First-principles data

Compound & Space group & Case & Functional & Remark & Result \\
\hline
α-Al2O3 & - & substitutional lanthanum impurity at the aluminum site complexed with a substitutional zirconium impurity at the aluminum site, minimum-energy configuration at every charge state & DD-r2SCAN & the supercell may bias an open shell's anisotropy; not checked against measurements & lowest principal elastic dipole moment at charge 0 (positive sign: defect expands the lattice) 35.1 eV; intermediate eigenvalue of the elastic dipole tensor in charge state 0 (positive for lattice expansion) 63.0 eV; P_1 in the 0 charge state (elastic dipole principal values ordered P_1 ≥ P_2 ≥ P_3, positive for dilatation of the crystal) 63.0 eV \\
monoclinic ZrO2 & P21/c, no. 14 & iron at an interstitial site, most stable configuration on the diffusion path & PBEsol & the supercell may bias an open shell's anisotropy; not checked against measurements & lowest principal elastic dipole moment at charge 0 (positive sign: defect expands the lattice) 1.2 eV; intermediate eigenvalue of the elastic dipole tensor in charge state 0 (positive for lattice expansion) 6.1 eV; P_1 in the 0 charge state (elastic dipole principal values ordered P_1 ≥ P_2 ≥ P_3, positive for dilatation of the crystal) 12.7 eV \\
beta-Ga2O3 & - & substitutional calcium impurity at the gallium site complexed with lithium at an interstitial site, minimum-energy configuration at every charge state & HSE06 & not checked against measurements & lowest principal elastic dipole moment at charge 0 (positive sign: defect expands the lattice) 12.4 eV; intermediate eigenvalue of the elastic dipole tensor in charge state 0 (positive for lattice expansion) 21.2 eV; P_1 in the 0 charge state (elastic dipole principal values ordered P_1 ≥ P_2 ≥ P_3, positive for dilatation of the crystal) 25.9 eV \\
wurtzite GaN & - & substitutional iron impurity at the gallium site complexed with a substitutional silicon impurity at the gallium site, minimum-energy configuration at every charge state & r2SCAN & not checked against measurements & lowest principal value of the force dipole tensor at defect charge q = +1, Fermi level at the top of the valence band (positive when it dilates the crystal) -7.4 eV; intermediate principal value of the elastic dipole tensor (positive = expansive) for charge state +1, Fermi level at the VBM -4.0 eV; P_max(q = +1, E_F = E_VBM), largest eigenvalue of the elastic dipole tensor (positive = expansion) -3.0 eV \\
c-Si & - & substitutional gold impurity complexed with fluorine at an interstitial site, minimum-energy configuration at every charge state & r2SCAN & the spin is unsure & lowest principal elastic dipole moment at charge 0 (positive sign: defect expands the lattice) 4.7 eV; intermediate eigenvalue of the elastic dipole tensor in charge state 0 (positive for lattice expansion) 5.5 eV; P_1 in the 0 charge state (elastic dipole principal values ordered P_1 ≥ P_2 ≥ P_3, positive for dilatation of the crystal) 19.0 eV \\
α-quartz SiO2 & P3221 & vacancy of Si next to interstitial H, in its lowest form at each charge & DD-r2SCAN & depends on the cell's size; not checked against measurements & lowest principal value of the force dipole tensor at defect charge q = -1, Fermi level at the top of the valence band (positive when it dilates the crystal) -26.1 eV; intermediate principal value of the elastic dipole tensor (positive = expansive) for charge state -1, Fermi level at the VBM -6.6 eV; P_max(q = -1, E_F = E_VBM), largest eigenvalue of the elastic dipole tensor (positive = expansion) 4.2 eV \\
fluorite CaF2 & - & oxygen at an interstitial site, most stable configuration on the diffusion path & r2SCAN & a rival form or path lies close; not checked against measurements & lowest principal elastic dipole moment at charge 0 (positive sign: defect expands the lattice) 3.1 eV; intermediate eigenvalue of the elastic dipole tensor in charge state 0 (positive for lattice expansion) 5.8 eV; P_1 in the 0 charge state (elastic dipole principal values ordered P_1 ≥ P_2 ≥ P_3, positive for dilatation of the crystal) 5.8 eV \\
zinc-blende GaP & F-43m, no. 216 & substitutional tantalum impurity at the gallium site, minimum-energy configuration at every charge state & HSE06 & not checked against measurements & lowest principal value of the force dipole tensor at defect charge q = +1, Fermi level at the top of the valence band (positive when it dilates the crystal) 3.9 eV; intermediate principal value of the elastic dipole tensor (positive = expansive) for charge state +1, Fermi level at the VBM 3.9 eV; P_max(q = +1, E_F = E_VBM), largest eigenvalue of the elastic dipole tensor (positive = expansion) 6.0 eV \\